We ran HISS on ε-tricobalt nitride (under biaxial strain of -1.5% in the (11-20) plane) (remark: doubtful: the cell isn't fully relaxed) and found that its magnetic moment is 1.68 μB/atom.
When HfPtZn (P21/m) is calculated with TM, the volume is 16.7 Å³/atom.